Task: estimate the r2SCAN result for Tl2Hf2C [P63/mmc].
Answer: calculated band gap 0.00 eV

Task: estimate the DD-RSH-CAM with spin-orbit coupling result for Sn3GaI5Cl4 [P-3].
Answer: calculated band gap 3.05 eV

Q: What does r2SCAN+rVV10 give for Ca2SeS [R-3m]?
A: The calculated band gap is 2.48 eV.

Q: What does HSE06 give for CrAg2O4 [Fddd]?
A: The calculated band gap is 1.66 eV.
In the lab, CrAg2O4 (Pnma) shows a band gap of 1.75 eV.